First-principles data

Formula; Symmetry; Theory; Computed direct band gap [eV]; Computed band-gap energy (incl. SOC) [eV]
Cs2 F6 Po1; P-3m1; r²SCAN; 5.18; 4.00